Simulation summary

r²SCAN predicts that the recoil ejection of H from the surface of β-Si3N4(0001) with 6.0 Si-H and 6.0 NH per nm² (kick along the outward normal to the H atom, which has 1 H-Si bond to the surface and is outermost, 1.50 nm² cell at 0 K) has a length of its H-Si bond to the surface (before the kick) of 1.48 Å, a Bader charge of the kicked H (before the kick) of -0.67 e and a mean Bader charge of the Si bonded to it (before the kick) of 2.97 e.